Pca2_1 ZrO2 (001) slab in vacuum (6 cation layers), polar c axis, 1 O replaced by N on the positive surface and as many H⁺ adsorbed on the negative surface per 27 Å² cell by r2SCAN on r2SCAN+rVV10 geometries (remark: not checked against measurements; rough, as the bare film leaves this phase) → ΔE_rxn per surface charge pair for bare slab + NH3 → modified slab + H2O 2.968 eV
Pca2_1 HfO2 (101) slab in vacuum (8 cation layers), P along c, 1 Cl⁻ added to the P+ surface and 1 H⁺ to the P− surface per 36 Å² by LDA on r2SCAN+rVV10 geometries (remark: not checked against measurements; the bare film is only metastable) → reaction energy relative to the bare film per pair of charges added to the surfaces, with uptake of HCl (negative if favorable) -3.928 eV
Pca2_1 Hf0.5Zr0.5O2 (001) slab in vacuum (6 cation layers), polar axis along c, alternating Hf and Zr planes, 1 OH⁻ adsorbed on the positive surface and 1 H⁺ on the negative surface per 26 Å² cell by PBEsol on r2SCAN+rVV10 geometries (remark: not checked against measurements; rough, as the bare film leaves this phase) → reaction energy relative to the bare film per pair of charges added to the surfaces, with uptake of H2O (negative if favorable) -0.729 eV